HISS run on C on O's site with added H near the interface of amorphous Al2O3 on β-Ga2O3(-201), 0.8 Å into the β-Ga2O3 from interface 1 (remark: one site in one model; the passivant doesn't stay bonded at the defect; not checked against measurements) finished: H binding energy at fixed charge state q = +1 (free-atom reference, positive = bound) = 3.88 eV